Calculated properties

With r2SCAN, we obtain for a single interstitial Ru atom in a-Nb2O5 (for q = +1, averaged over cells with only the lowest-energy site of each counted) (remark: this method missed its lab check; a learned potential made the glass; charge or spin leaves the guest in some cells) a distance from Ru to its nearest atom of 2.00 Å. With r2SCAN+rVV10, we obtain for the band of the antisymmetric C-H stretch of CH3 bonded to N (the lower in wavenumber of 2 such; 2 modes per cell) at the reacting site after the step SiMe3(NMe2) → SiMe3* + NMe2* on bare buckled-dimer Si(100)-p(2×2) surface (slab model with a cell area of 1.2 nm²) (remark: not checked against measurements; this method's intensities are noisy on Si and Ge, and weak ones by twofold or more; the product may have lower forms) an infrared intensity (per cell, field normal to the surface) of 22 km/mol.